First-principles data

Formula & Space group & Theory & Result \\
\hline
Ba3Zr2O7 & I4/mmm & Boltzmann equation in r2SCAN & proportion of the phonon thermal conductivity due to interband tunnelling at 300 K in r2SCAN 14.1 %; lattice thermal conductivity anisotropy ratio κ$_{max}$/κ$_{min}$ at 300 K (BTE, r2SCAN) 1.89; smallest principal value of the lattice thermal conductivity tensor at 300 K from the Boltzmann transport equation with r²SCAN 1.97 W/(m·K); average frequency-normalised phonon broadening at 300 K at the r2SCAN level 4.4 %; average lattice thermal conductivity at 300 K from the Boltzmann transport equation with r2SCAN 3.13 W/(m·K) \\
KBa12Ag5 & Immm & r2SCAN & average volume per atom 49.2 Å^3/atom \\
Ag$_2$HgGeSe$_4$ & No. 121 & HSE06 & calculated direct gap E$_g$^dir 0.52 eV; density 6.24 g cm⁻³; energy relative to competing phases -5 meV atom⁻¹ \\
Zn2GeSiP4 & I-4 & r2SCAN & r2SCAN-BTE κ$_l$ ∥ a at 300 K 31.05 W/(m·K); b-axis κ$_l$ at T = 300 K obtained by solving the BTE with the r²SCAN functional 31.05 W/(m·K); lattice thermal conductivity along [001] at 300 K obtained by solving the BTE with r2SCAN force constants 30.01 W/(m·K); cutoff MFP giving half of the total lattice thermal conductivity at 300 K by the BTE with the r2SCAN meta-GGA 621.9 nm; direction-averaged phonon thermal conductivity of the isotopically pure crystal at 300 K from the Boltzmann transport equation with r2SCAN 31.92 W/(m·K); four-phonon (4ph) share of scattering among the phonons responsible for heat transport at 300 K from the Peierls–Boltzmann equation in r2SCAN 6.0 % \\